Computed values

Within r²SCAN with independent particles and HSE06's gap, at long wavelengths, BaGeS3 (P2_1/c) (gap: HSE06, wavelength: 589, thickness: 500) is found to have a n(0) (IPA) of 2.21 and a long-wavelength birefringence in the independent-particle approximation of 0.115. pyrochlore Y2Pt2O7 (gap: HSE06, wavelength: 275, thickness: 500) was studied in r²SCAN with independent particles and HSE06's gap, at long wavelengths, where its n(0) (IPA) equals 2.34 and its long-wavelength birefringence in the independent-particle approximation equals 0.000. Si3As4 (P-43m) (gap: own, wavelength: 589, thickness: 500) was studied in r²SCAN with independent particles and r²SCANh's gap, at long wavelengths, where its n(0) (IPA) equals 3.539 and its long-wavelength birefringence in the independent-particle approximation equals 0.000. Within r²SCAN with independent particles and G0W0's gap, at long wavelengths, Mg4Te3Se (P-4m2) (gap: G0W0, wavelength: 589, thickness: 10000) is found to have a n(0) (IPA) of 2.12 and a long-wavelength birefringence in the independent-particle approximation of 0.009. Within r²SCAN with independent particles and HSE06's gap, at long wavelengths, BaTi2O5 (barium dititanate) (Cmcm) (gap: HSE06, wavelength: 589, thickness: 500) is found to have a n(0) (IPA) of 2.226 and a long-wavelength birefringence in the independent-particle approximation of 0.146. Hg2GeO4 (Pnma) (gap: HSE06, wavelength: 589, thickness: 500) was studied in r²SCAN with independent particles and HSE06's gap, at long wavelengths, where its n(0) (IPA) equals 2.065 and its long-wavelength birefringence in the independent-particle approximation equals 0.128. Within r²SCAN+U with independent particles and HSE06's gap, at long wavelengths, Ni2InNbO6 (R3) (gap: HSE06, wavelength: 589, thickness: 500) is found to have a n(0) (IPA) of 2.154 and a long-wavelength birefringence in the independent-particle approximation of 0.060. Within r²SCAN+rVV10 with independent particles and G0W0's gap, at long wavelengths, MgZn2S3 (Cmc2_1) (gap: G0W0, wavelength: 589, thickness: 500) is found to have a n(0) (IPA) of 2.12 and a long-wavelength birefringence in the independent-particle approximation of 0.015.